DFT (r2SCAN) gives Mo substituting for Cu at the Σ5 (210)[001] symmetric tilt grain boundary in fcc Cu (one Mo atom per 0.14 nm² of boundary, pulled along its normal at 0 K with the lateral lattice held, 30-site bicrystal 3.6 Å across at its narrowest with boundaries 12 Å apart, strain counted from the clean bicrystal's length, tension positive) a normal stress at 18% elongation of 19.0 GPa, a normal stress at 21% elongation of 20.2 GPa, a normal stress at 24% elongation of 20.9 GPa, a normal stress at 25.5% elongation of 21.1 GPa and a normal stress at 26.25% elongation of 21.1 GPa.